At the rev-vdW-DF2//r2SCAN+rVV10 level, the etch step *Al + *NH2 + HF(g) → *Al-F + NH3(g) (HF turning NH2 into NH3; once the site has reacted with 2 HF) on adsorbate-free AlN(10-10) (computational cell spanning 0.93 nm² in the surface plane) (remark: not checked against measurements) shows an energy of adsorption before reaction (negative = favourable) of -1.14 eV and an energy of reaction for infinitely separated reactants and products of -0.67 eV.